Simulation summary

With r2SCAN, we obtain for interstitial N paired with Ni substituting for Cu in copper (Cu) [Fm-3m] (108-site supercell, 1.80 Å apart, sharing 4 host neighbours, N beside 5 Cu) a shortest N-Cu distance of 1.92 Å.